## Zr3SnO8 [I-42m], (112) surface, ending in 2 O over O, from the bulk band edges
HSE06 results
EA: 2.5 eV

## MgCdTe2 [Cm], (11-3) surface plane, outermost layer MgCdTe2, subsurface MgCdTe2, from the bulk band edges
HSE06 results
EA: 3.7 eV